DFT results

| Crystal | Space group | Case | Theory | Remark | Result |
|---|---|---|---|---|---|
| SrTiO3 (perovskite, 4 f.u. cell, 1 La in place of Sr, 1 Al in place of Ti) | - | lowest arrangement found, (110) film clamped to the lattice of SrRuO3, space group P1, pseudocubic axes a ≤ b | DFT-PBEsol | the same calculation in PBEsol on the r2SCAN+rVV10 structure missed its lab check; for one orientation of the dopants | electronic dielectric constant along a 5.64; optical dielectric constant along the b axis 5.71; optical-frequency dielectric constant for E ∥ c 5.70 |
| a-In-Ga-Zn-O (In:Ga:Zn = 5:1:6) containing an O_i defect | - | at a site where it rests at charge 0 as a peroxide ion, with O bonded to Zn at 2.04 Å, In at 2.22 Å, and O bonded to In at 2.36 Å, In at 2.44 Å, In at 2.47 Å | HSE06 (relaxed in HSE06) | a learned potential made the glass; not checked against measurements, and a related check on crystals missed; one site in one model; includes a lasting rearrangement of the glass | effective Hubbard correlation energy U of the defect -0.95 eV |
| InGaZnO4 (amorphous, low density, 4.75 g/cm³) | - | O atom (bonded to 2 In and 1 Ga; 3.77 Å from the defect) at interstitial H (charge -1; as H on metal; nearest metals Ga at 1.7 Å, In at 2.0 Å, In at 2.4 Å, In at 3.2 Å and Ga at 3.4 Å) | DFT-r2SCAN | not checked against measurements; a learned potential made the glass; usually not the lowest form at this charge; without the cell's charged background, about 0.2 eV higher per unit of positive charge; with the core hole its sign may differ | initial-state O 1s core-level binding energy shift relative to the O average in the defect-free film 0.19 eV; initial-state contribution to the O 1s binding energy shift, referenced to the same atom with no defect present -0.08 eV |
| SnO2 (P42/mnm) with Nb on 2.08% of the Sn sites (5.7×10²⁰ cm⁻³) | - | periodic array of neutral dopants, at the undoped r2SCAN lattice, no spin-orbit coupling | LAK on r2SCAN geometries | not checked against measurements; dopant states pin the Fermi level, so the carrier count is an estimate | mean energy of the lowest Nb d level in the conduction band (above the valence band edge) 2.97 eV; bottom of the lowest Nb d level in the conduction band (above the valence band edge) 2.95 eV; top of the lowest Nb d level in the conduction band (above the valence band edge) 2.98 eV; filling of the lowest Nb d level in the conduction band 7 %; share on Nb of the lowest Nb d level in the conduction band 72 % |
| CH2CH(CH2)O* → CH2CHCH2* + O* on Mo(321) | - | - | rev-vdW-DF2 | - | dTS(C-O), breaking bond 1.78 Å; imaginary frequency of the transition state (magnitude, rigid slab) 490 1/cm; net Bader charge of the adsorbate at the transition state -1.45 e; zero-point energy contribution to the forward activation barrier -0.05 eV |
| alpha-Ga2O3 | R-3c | F on O's site, charge +1, no free-carrier scattering, 1e20 defects/cm³, 300 K, relaxation-time approximation | PBEsol (partly with r2SCAN force constants) + T-matrix and Boltzmann transport | the same calculation in r2SCAN missed its lab check on dopants that give free carriers; the defect's scattering is probably a little low | phonon frequency at 50% cumulative lattice thermal conductivity 2.5 THz; phonon mean free path Λ corresponding to a normalized cumulative thermal conductivity of 50% 65 nm |
| α-Al2O3 | R-3c | interstitial N, charge 0, spin 1/2, about C1 symmetry, nucleus: O with 4 Al at 1.83 to 2.08 Å, 2.35 Å from the atom with the most spin | DD-PBE0 on HSE06 geometries | - | a_iso(¹⁷O) -16.4 MHz; ¹⁷O dipolar hyperfine coupling T (A∥ = a_iso + 2T) -5.29 MHz; integrated spin magnetization in the atom's Voronoi volume 0.028 electrons |
| aqueous cleavage of the B-O bond of [B(OH)3-OSiH3]⁻ (a cluster model of borosilicate glass) by F⁻ | - | 3 further explicit waters, etchant at 1 mol/L, dissociative path | PBE0-D3(BJ)/SMD//B3LYP-D4 | this method missed its lab check; the change with temperature is unreliable; continuum solvation is poor at so high a charge | lg(k/s⁻¹) per bond from Eyring theory at 80 °C and c(etchant) = 1 mol/L 2.6 |
| hydroxylated monoclinic ZrO2(-111) with 4.5 bridging OH nm⁻² | - | H2 adsorbed on a full inhibitor layer of aniline (bound by aniline + OH* → C6H6N* + H2O; 2.3 per nm²), 1.33 nm² cell | transition-state theory on ωB97M-V//r2SCAN+rVV10 | r2SCAN+rVV10 missed its lab check on layers' densities and losses | log10[k_des,mol (s⁻¹)] at 150 °C 12.9; log10[k_des,mol (s⁻¹)] at 250 °C 12.9; log10[k_des,mol (s⁻¹)] at 350 °C 12.9; log10[k_des,mol (s⁻¹)] at 450 °C 12.9 |
| clean (001) surface of C54-TiSi2 | - | reaction HfCl4 → HfCl3* + Cl* at a full inhibitor layer of butylphosphonic acid (bound by BuPO3H2 → PC4H10O3* + H*; 3.8 per nm²), less one molecule per cell,, 1.57 nm² cell, gas at 10 Pa | transition-state theory on rev-vdW-DF2//r2SCAN+rVV10 | not checked against measurements; an unconfirmed saddle; other bonds change too; the product can fall back, so it assumes a further step that takes 1 s; the slab has a lower form; with estimated vibrations | base-10 logarithm of the per-site net rate in s⁻¹ at 150 °C, assuming no competing reactions -2.6; base-10 logarithm of the per-site net rate in s⁻¹ at 250 °C, assuming no competing reactions -2.2; base-10 logarithm of the per-site net rate in s⁻¹ at 350 °C, assuming no competing reactions -3.0 |
| gas-phase reaction SiH3N(C(CH3)(NCH(CH3)2))(CH(CH3)2) → SiH3N(C(CH3)(NCHCH3))(CH(CH3)2) + CH3 | - | - | optB88-vdW//PBE0-D3(BJ) | not checked against measurements | enthalpy of reaction at 298 K 289.5 kJ mol⁻¹ |
| a-SiO2 (1 OH per 6 Si, Si36O75H6 supercell) | - | reaction Si-O + H2 → Si-H + H-O of one molecule with one Si-O bond, mean over 3 typical bonds | PBE0-D3(BJ) on r2SCAN+rVV10 geometries | the same calculation in r2SCAN+rVV10 missed its lab check on reaction energies; the glass is a bond-switching model | reaction energy ΔE referenced to the isolated molecule and the bare glass, negative if favorable 1.28 eV |